Formula & Case & Theory & Remark & Result \\
\hline
RuO4 adsorbed on a free monolayer of h-BN & coverage 0.74 per nm², intact & r2SCAN+rVV10 & not checked against measurements & adsorbate binding energy E$_{b}$ (more negative = stronger binding) -0.36 eV \\
Mo(C$_{6}$H$_{6}$)$_{2}$ on O-precovered Mo(321) (10.8 O/nm²) & 1.67 nm² of surface per periodic cell & r2SCAN+rVV10//rev-vdW-DF2 & the same calculation in rev-vdW-DF2 missed its lab check on clean surfaces; includes a transfer of charge that depends on the cell, and is probably overstated; an adsorbed state may be short-lived; it may split as it lands & adsorption energy ΔE$_{ads}$ (exothermic negative) -1.65 eV \\
Si$_{3}$H$_{8}$ adsorbate on Co/Si-terminated CoSi(100) with a preadsorbed iPr-dad density of 0.6 nm⁻² & 1.56 nm² cell, iPr-dad: 1,4-diisopropyl-1,4-diazabutadiene & optB88-vdW//rev-vdW-DF2 & the same calculation in rev-vdW-DF2 missed its lab check on clean surfaces; an adsorbate has partly split; an adsorbed state may be short-lived; it may split as it lands & adsorption energy ΔE$_{ads}$ (exothermic negative) -3.23 eV \\
SiH3 adsorbed on bare monoclinic ZrO2(-111) & coverage 0.75 per nm², intact & r2SCAN+rVV10 & not checked against measurements & adsorbate binding energy E$_{b}$ (more negative = stronger binding) -1.75 eV \\
SiH3CH3 adsorbed on Si-terminated tetragonal WSi2(112) precovered with 12.9 O per nm² & 1.24 nm² cell & RPBE//rev-vdW-DF2 & the same calculation in rev-vdW-DF2 missed its lab check on clean surfaces; the surface itself rearranges; may include a further rebuilding of the surface & adsorption energy ΔE$_{ads}$ (exothermic negative) 0.04 eV \\
BF$_{3}$ adsorbed on the clean In$_{0.5}$Ga$_{0.5}$As(110) surface & molecularly adsorbed at 0.69 per nm² & ωB97M-V//r2SCAN+rVV10 & the same calculation in r2SCAN+rVV10 missed its lab check; the alloy is an ordered stand-in & adsorbate binding energy E$_{b}$ (more negative = stronger binding) -0.58 eV \\
SiH$_{3}$ on Si(111) terminated by one H atom per surface Si atom & molecularly adsorbed at 0.87 per nm² & HSE06-D3//r2SCAN+rVV10 & not checked against measurements; at best metastable, as a reacted form is lower in r2SCAN+rVV10 & adsorbate binding energy E$_{b}$ (more negative = stronger binding) -0.37 eV \\
SiH3(NMe2) adsorbed on hydroxylated MgO(111), with 13.1 bridging OH per nm² & coverage 1.09 per nm², intact & ωB97M-V//r2SCAN+rVV10 & not checked against measurements & adsorbate binding energy E$_{b}$ (more negative = stronger binding) -0.47 eV \\
EtSH adsorbed on diamond(111), with one H on each top C atom & molecularly adsorbed at 1.14 per nm² & rev-vdW-DF2//r2SCAN+rVV10 & not checked against measurements & adsorbate binding energy E$_{b}$ (more negative = stronger binding) -0.27 eV \\
atomic Cl adsorbed on Al/Co-terminated CoAl(110) precovered with 6.6 CH3 per nm² & 0.91 nm² cell & RPBE//rev-vdW-DF2 & the same calculation in rev-vdW-DF2 missed its lab check on clean surfaces & adsorption energy ΔE$_{ads}$ (exothermic negative) -2.42 eV; ΔE$_{ads}$ relative to the clean surface (positive = weaker adsorption) 0.82 eV \\
AlCpCl2 adsorbed on Al-terminated Ni2Al3(10-11) & - & r2SCAN+rVV10//rev-vdW-DF2 & the same calculation in rev-vdW-DF2 missed its lab check & adsorption energy ΔE$_{ads}$ (exothermic negative) -2.45 eV; formation energy referenced to solid Al and gas-phase CH$_{4}$, HCl and H$_{2}$ 1.77 eV \\
Al(N(CH3)2)2I adsorbed on Al/Cu-terminated η2-CuAl(001) (axes b < c < a) & - & rev-vdW-DF2 & this method missed its lab check & adsorption energy ΔE$_{ads}$ (exothermic negative) -3.26 eV; E$_{f}$ [Al(s)/CH$_{4}$(g)/NH$_{3}$(g)/HI(g)/H$_{2}$(g) references] -0.96 eV \\
acetic acid adsorbed on bare rutile GeO2(110) & molecularly adsorbed at 0.93 per nm² & HSE06-D3//r2SCAN+rVV10 & depends on the slab's thickness; at best metastable, as a reacted form is lower in r2SCAN+rVV10 & adsorbate binding energy E$_{b}$ (more negative = stronger binding) -1.49 eV \\
CH$_{3}$NH$_{2}$ adsorbed on the Al/Ru-terminated RuAl(110) surface & - & rev-vdW-DF2 & this method missed its lab check & adsorption energy ΔE$_{ads}$ (exothermic negative) -1.24 eV; formation energy taking CH$_{4}$(g), NH$_{3}$(g) and H$_{2}$(g) as reference states -0.20 eV \\
H2 adsorbed on Si-terminated NiSi2(111) precovered with 15.6 Si per nm² & 1.15 nm² cell & optB88-vdW//rev-vdW-DF2 & the same calculation in rev-vdW-DF2 missed its lab check on clean surfaces & adsorption energy ΔE$_{ads}$ (exothermic negative) -0.05 eV; ΔE$_{ads}$ relative to the clean surface (positive = weaker adsorption) 0.01 eV \\
hydroxylated monoclinic HfO$_{2}$(-111) with 2.3 terminal OH, 2.3 bridging OH and 2.3 H$_{2}$O per nm², with AsH$_{3}$ adsorbed & molecularly adsorbed at 0.76 per nm² & r2SCAN+rVV10 in VASP & not checked against measurements & adsorbate binding energy E$_{b}$ (more negative = stronger binding) -0.56 eV \\
TaCl$_{5}$ on clean Ti(0001) & molecularly adsorbed at 0.84 per nm² & r2SCAN+rVV10 & this method missed its lab check; the slab's magnetism is unchecked; the slab's magnetism is probably much exaggerated; at best metastable, as a reacted form is lower in r2SCAN+rVV10 & adsorbate binding energy E$_{b}$ (more negative = stronger binding) -5.92 eV \\
SiMe3(NHSiMe3) adsorbed on bare wurtzite ZnO(10-10) & molecularly adsorbed at 0.54 per nm² & rev-vdW-DF2//r2SCAN+rVV10 & not checked against measurements; at best metastable, as a reacted form is lower in r2SCAN+rVV10 & adsorbate binding energy E$_{b}$ (more negative = stronger binding) -1.41 eV \\
SiH$_{4}$ adsorbed at 5.7 Cl nm⁻² precoverage on the Ni-terminated δ-Ni$_{2}$Si(100) surface (axes b<a<c) & 1.05 nm² of surface per periodic cell & r2SCAN+rVV10//rev-vdW-DF2 & the same calculation in rev-vdW-DF2 missed its lab check on clean surfaces & adsorption energy ΔE$_{ads}$ (exothermic negative) -1.74 eV; ΔE$_{ads}$ relative to the clean surface (positive = weaker adsorption) 0.26 eV \\
SiH$_{2}$I$_{2}$ on hydroxyl-covered β-Ga$_{2}$O$_{3}$(010), terminal OH density 5.8 nm⁻², bridging OH density 5.8 nm⁻² & molecularly adsorbed at 0.73 per nm² & ωB97M-V//r2SCAN+rVV10 & not checked against measurements; at best metastable, as a reacted form is lower in r2SCAN+rVV10 & adsorbate binding energy E$_{b}$ (more negative = stronger binding) -0.73 eV \\
Si$_{2}$Cl$_{6}$ adsorbed on the Si-terminated NbSi$_{2}$(10-12) surface precovered with 3.9 Si atoms/nm² & 1.53 nm² of surface per periodic cell & rev-vdW-DF2 & this method missed its lab check on clean surfaces; the search may have missed a lower arrangement of the layer & adsorption energy ΔE$_{ads}$ (exothermic negative) -0.61 eV; ΔE$_{ads}$ relative to the clean surface (positive = weaker adsorption) -0.09 eV \\
Al(CH$_{3}$)F$_{2}$ adsorbate on Rh(100) & - & RPBE//rev-vdW-DF2 & the same calculation in rev-vdW-DF2 missed its lab check; some starts fell apart, so it may be short-lived & adsorption energy ΔE$_{ads}$ (exothermic negative) -0.47 eV; formation energy referenced to solid Al and gas-phase CH$_{4}$, HF and H$_{2}$ -2.35 eV \\
Ru(EtCp)(dmpd) adsorbed on Ru(10-15) precovered with 5.9 O per nm² & 1.69 nm² cell, dmpd: 2,4-dimethylpentadienyl & RPBE//rev-vdW-DF2 & the same calculation in rev-vdW-DF2 missed its lab check on clean surfaces; the layer rearranges into a higher form than its reference, and a lower one may exist; the search may have missed a lower arrangement of the layer & adsorption energy ΔE$_{ads}$ (exothermic negative) -0.36 eV; ΔE$_{ads}$ relative to the clean surface (positive = weaker adsorption) 1.18 eV \\
(MeCp)PtMe3 on the bare (100) face of Cu & molecularly adsorbed at 0.99 per nm² & rev-vdW-DF2 & the same calculation in r2SCAN+rVV10 missed its lab check; partly dissociated, with a bond stretched by over 18% & adsorbate binding energy E$_{b}$ (more negative = stronger binding) -1.04 eV \\
Al(CH3CH(CH2)CH3)3 adsorbed on Al/Ni-terminated NiAl(110) precovered with 1.2 iPr-dad per nm² & 1.64 nm² cell, iPr-dad: 1,4-diisopropyl-1,4-diazabutadiene & rev-vdW-DF2 & this method missed its lab check on clean surfaces & adsorption energy ΔE$_{ads}$ (exothermic negative) -0.87 eV \\
Al(CH3)2Cl adsorbed on Al/Ir-terminated IrAl(110) precovered with 7.8 Cl per nm² & 1.02 nm² cell & optB88-vdW//rev-vdW-DF2 & the same calculation in rev-vdW-DF2 missed its lab check on clean surfaces; the surface itself rearranges; the layer rearranges into a higher form than its reference, and a lower one may exist; an adsorbed state may be short-lived; it may split as it lands & adsorption energy ΔE$_{ads}$ (exothermic negative) 1.06 eV; ΔE$_{ads}$ relative to the clean surface (positive = weaker adsorption) 2.92 eV \\
ZrCl$_{4}$ on fluorinated α-Al$_{2}$O$_{3}$(0001) with 5.1 nm⁻² terminal F and 5.1 nm⁻² bridging F & molecularly adsorbed at 0.73 per nm² & RPBE-D3//r2SCAN+rVV10 & not checked against measurements & adsorbate binding energy E$_{b}$ (more negative = stronger binding) -0.79 eV \\
TiBr4 adsorbed on Al-terminated γ-TiAl(110) precovered with 17.5 Al per nm² & 1.37 nm² of surface per periodic cell & rev-vdW-DF2 & this method missed its lab check on clean surfaces & adsorption energy ΔE$_{ads}$ (exothermic negative) -1.70 eV; ΔE$_{ads}$ relative to the clean surface (positive = weaker adsorption) 0.69 eV \\
H$_{2}$O$_{2}$ on fluorinated rutile SnO$_{2}$(110) (4.7 terminal F and 4.7 bridging F per nm²) & molecularly adsorbed at 0.78 per nm² & rev-vdW-DF2//r2SCAN+rVV10 & not checked against measurements; the gap nearly closes, so it's sensitive to the cell and method; depends on the slab's thickness & adsorbate binding energy E$_{b}$ (more negative = stronger binding) -0.66 eV \\
GeH$_{4}$ on fluorinated rutile TiO$_{2}$(110) (5.2 terminal F and 5.2 bridging F per nm²) & molecularly adsorbed at 0.87 per nm² & RPBE-D3//r2SCAN+rVV10 & not checked against measurements; depends on the slab's thickness; the surface is metastable, as it has a lower form; at best metastable, as a reacted form is lower in r2SCAN+rVV10 & adsorbate binding energy E$_{b}$ (more negative = stronger binding) -0.20 eV \\
CH$_{3}$/Al-terminated Al$_{3}$Ti(110) with an Ti precoverage of 17.9 nm⁻² & 1.4 nm² of surface per periodic cell & RPBE//rev-vdW-DF2 & the same calculation in rev-vdW-DF2 missed its lab check on clean surfaces; the program warned about an electronic state & adsorption energy ΔE$_{ads}$ (exothermic negative) -2.60 eV; ΔE$_{ads}$ relative to the clean surface (positive = weaker adsorption) -0.99 eV \\
H$_{2}$ + bare TiN(111) (Ti-terminated) system & molecularly adsorbed at 1.08 per nm² & RPBE & the same calculation in r2SCAN+rVV10 missed its lab check; the slab's magnetism is unchecked; at best metastable, as a reacted form is lower in r2SCAN+rVV10 & adsorbate binding energy E$_{b}$ (more negative = stronger binding) -0.24 eV \\